DFT results

Measurements on CaZrO3 (Pnma) find a refractive index of 2.05 (orthorhombic perovskite, at 589 nm, least principal value).
Task: estimate the r2SCAN result for orthorhombic CaZrO<sub>3</sub> in Pnma.
Answer: softest optical mode frequency at q = 0 (negative if unstable) 91.45 1/cm, mean electronic dielectric constant ε<sub>∞</sub> 4.264 and orientationally averaged refractive index in the long-wavelength limit 2.065

Q: What does PBEsol give for MgZn<sub>3</sub>Se<sub>3</sub>Te in P3m1 (+1% (11-20) biaxial strain)?
A: The softest optical mode frequency at q = 0 (negative if unstable) is 37.64 1/cm.

Task: estimate the PBEsol result for scheelite ZrGeO<sub>4</sub> (+4.5% (001) biaxial strain, out-of-plane dimension fixed).
Answer: softest optical mode frequency at q = 0 (negative if unstable) 144.3 1/cm, mean electronic dielectric constant ε<sub>∞</sub> 5.221, orientationally averaged refractive index in the long-wavelength limit 2.285 and optical birefringence (extraordinary minus ordinary) -0.090

Q: What does HSE06 give for Ga4NAs2Sb in I-42m?
A: The softest optical mode frequency at q = 0 (negative if unstable) is 84.26 1/cm.

Task: estimate the r2SCAN result for Ba<sub>6</sub>NaCd<sub>2</sub>In<sub>3</sub> intermetallic in Immm (-1% (010) biaxial strain).
Answer: softest optical mode frequency at q = 0 (negative if unstable) 24.21 1/cm

Q: What does MACE-MPA-0 (machine-learned potential) give for Co4Al3Sn in P4/mmm (on the lattice of Co4Al3Ge)?
A: The softest optical mode frequency at q = 0 (negative if unstable) is 111.1 1/cm.

Task: estimate the PET-OMat-S (machine-learned potential) result for ordered Cd<sub>0.6</sub>Hg<sub>0.4</sub>Te in I-4m2.
Answer: softest optical mode frequency at q = 0 (negative if unstable) 23.03 1/cm

Q: What does r2SCAN give for Zn3STe2 in P63mc?
A: The softest optical mode frequency at q = 0 (negative if unstable) is 28.20 1/cm, the mean phonon thermal conductivity κ<sub>ph</sub> at a temperature of 300 K is 6.802 W/m·K, the phonon thermal conductivity perpendicular to the c-axis at room temperature is 7.146 W/m·K, the c-axis lattice thermal conductivity at room temperature is 6.115 W/m·K and the average κ<sub>L</sub> at room temperature (isotopically pure) is 6.985 W/m·K.

Task: estimate the HSE06 result for Fe<sub>2</sub>CoGe (iron cobalt germanide) in P4/mmm (keeping the Fe<sub>2</sub>SiGe lattice) (remark: doubtful).
Answer: softest optical mode frequency at q = 0 (negative if unstable) 81.89 1/cm

Task: estimate the PET-OMAD-S (machine-learned potential) result for SrTiPt<sub>2</sub>Ga intermetallic in I-4m2 (-1% (001) biaxial strain).
Answer: softest optical mode frequency at q = 0 (negative if unstable) 94.42 1/cm

Task: estimate the r2SCAN result for Ba<sub>10</sub>CaLa intermetallic in I4/mmm (-2% (100) biaxial strain).
Answer: softest optical mode frequency at q = 0 (negative if unstable) 26.42 1/cm

In the lab, KNbO3 (orthorhombic, Amm2) shows a thermal conductivity of 4 W/(m K).
Task: estimate the r2SCAN result for rhombohedral perovskite KNbO<sub>3</sub>.
Answer: softest optical mode frequency at q = 0 (negative if unstable) 185.2 1/cm, mean phonon thermal conductivity κ<sub>ph</sub> at a temperature of 300 K 9.423 W/m·K, phonon thermal conductivity perpendicular to the c-axis at room temperature 9.782 W/m·K, c-axis lattice thermal conductivity at room temperature 8.706 W/m·K and average κ<sub>L</sub> at room temperature (isotopically pure) 9.482 W/m·K

Task: estimate the PBEsol result for BaMgCu<sub>2</sub>P<sub>2</sub> (barium magnesium copper phosphide) in P-3m1 (-0.5% (11-20) biaxial strain).
Answer: softest optical mode frequency at q = 0 (negative if unstable) 76.28 1/cm

Task: estimate the HSE06 result for wolframite-type NiMoO<sub>4</sub> (-1% (001) biaxial strain) (remark: not the ground state).
Answer: softest optical mode frequency at q = 0 (negative if unstable) 102.7 1/cm

Q: What does HSE06 give for TaSi<sub>2</sub> (tantalum silicide) in Cmcm (keeping the ZrSi<sub>2</sub> lattice)?
A: The softest optical mode frequency at q = 0 (negative if unstable) is 39.54 1/cm.

Q: What does PBEsol give for Ru<sub>2</sub>ZnAl<sub>3</sub> intermetallic in Cmmm?
A: The softest optical mode frequency at q = 0 (negative if unstable) is 87.09 1/cm.

Task: estimate the PET-OMAD-S (machine-learned potential) result for IrRhZn4Si2 in P-6m2.
Answer: softest optical mode frequency at q = 0 (negative if unstable) 76.32 1/cm

Task: estimate the r2SCAN result for MgBe<sub>5</sub>S<sub>2</sub>Te<sub>4</sub> in P3m1 (+3% strain applied along the [0001] axis).
Answer: softest optical mode frequency at q = 0 (negative if unstable) 34.75 1/cm

Task: estimate the AM05 result for HfZr2 in P6/mmm (-1% biaxial strain in the (0001) plane).
Answer: softest optical mode frequency at q = 0 (negative if unstable) 85.60 1/cm

Task: estimate the HSE06 result for MgPt<sub>2</sub>In intermetallic in I4/mmm (-1.5% (001) biaxial strain).
Answer: softest optical mode frequency at q = 0 (negative if unstable) 83.41 1/cm

Task: estimate the PET-MAD-S 1.6 (machine-learned potential) result for CsAg<sub>3</sub>Se<sub>2</sub> (cesium silver selenide) in P-3m1 (remark: doubtful: it relaxed to a cell whose proportions differ from the given one's by over 8%).
Answer: softest optical mode frequency at q = 0 (negative if unstable) 47.01 1/cm

Q: What does PBEsol give for Na<sub>6</sub>OTe<sub>2</sub> in P-3m1?
A: The softest optical mode frequency at q = 0 (negative if unstable) is 40.42 1/cm, the mean electronic dielectric constant ε<sub>∞</sub> is 5.051, the orientationally averaged refractive index in the long-wavelength limit is 2.248 and the optical birefringence (extraordinary minus ordinary) is 0.042.

Task: estimate the r2SCAN result for Cd<sub>2</sub>OTe in I-42d.
Answer: softest optical mode frequency at q = 0 (negative if unstable) 42.04 1/cm

Q: What does r2SCAN give for corundum-type V<sub>2</sub>O<sub>3</sub> in R-3c (+2.4% strain applied along the [0001] axis)?
A: The softest optical mode frequency at q = 0 (negative if unstable) is 183.2 1/cm.